Calculated properties

r2SCAN on HSE06 geometries gives the Cl_C–Be_Si pair in 4H-carborundum (4H polytype, charge 0, spin 1/2, on the hexagonal site of C and the quasi-cubic site of Si, about C1 symmetry, nucleus: C with 4 Si at 1.86 to 1.90 Å, 4.38 Å from the atom with the most spin) (remark: in a test radical the isotropic part was over 25% off the all-electron value) an isotropic ¹³C hyperfine coupling a of 26.9 MHz and an axial ¹³C hyperfine coupling b (A∥ = a + 2b) of 0.98 MHz.

hybrid DFT (HSE06) gives the V_C–Al_C pair in diamond (carbon) (charge -2, spin 1/2, about C2h symmetry, nucleus: C with 4 C at 1.52 to 1.56 Å, 1.52 Å from the atom with the most spin, mean of 4 alike) an isotropic ¹³C hyperfine coupling a of -6.02 MHz, an axial ¹³C hyperfine coupling b (A∥ = a + 2b) of 1.62 MHz, a net spin on the atom (in its Voronoi cell) of 0.006 electrons, a net s spin on the atom (in its PAW sphere) of -0.001 electrons and a net p spin on the atom (in its PAW sphere) of 0.003 electrons.